DFT results

| Crystal | Symmetry | Case | Theory | Remark | Result |
|---|---|---|---|---|---|
| lithium calcium germanate | #121 | - | r²SCAN | signs depend on the cell's orientation | ionic Pockels tensor component r63^ion 0.93 pm/V; ionic Pockels tensor component r41^ion 0.20 pm/V |
| C12H6N4O2Zn | Pc | holes | HSE06 + spin-orbit coupling | - | thermopower at 600 K for a doping level of 1e+18 cm⁻³ 654 uV/K; thermopower at 600 K for a doping level of 1e+19 cm⁻³ 456 uV/K; thermopower at 600 K for a doping level of 1e+20 cm⁻³ 259 uV/K; thermopower at 600 K for a doping level of 1e+21 cm⁻³ 79 uV/K |
| MgO5Zr2 | #63 | - | r²SCAN | - | frequency of the strongest IR mode 535 cm⁻¹; intensity of the strongest IR band 1579 km/mol; sum of IR intensities 8363 km/mol; highest longitudinal-optic (LO) polar mode frequency 807 cm⁻¹ |
| Li3N | P6/mmm | - | r²SCAN | - | rate of change of the top mode's frequency with pressure 20.6 cm-1/GPa; mode Grüneisen parameter of the highest-frequency phonon 1.70; γ_min for phonon modes with ω ≥ 50 cm-1 -0.22; bulk modulus B 56 GPa |
| indium(III) selenide | #164 | hole carriers | HSE06 + spin-orbit coupling | - | thermopower at 600 K for a doping level of 1e+18 cm⁻³ 281 uV/K; thermopower at 600 K for a doping level of 1e+19 cm⁻³ 543 uV/K; thermopower at 600 K for a doping level of 1e+20 cm⁻³ 354 uV/K; thermopower at 600 K for a doping level of 1e+21 cm⁻³ 163 uV/K |
| CsDyS2 | R-3m | - | r2SCAN+rVV10 | without LO-TO splitting | ω_max(Γ) 280 cm⁻¹ |
| Cu2MnTiS4 | I-42m | - | r2SCAN and HSE06 | signs depend on the cell's orientation | d14 coefficient -0.9 pC/N; d36 coefficient -7.0 pC/N |
| O6Sr2VW | #12 | - | r2SCAN+U and HSE06 | - | low-frequency dielectric constant 23.7 |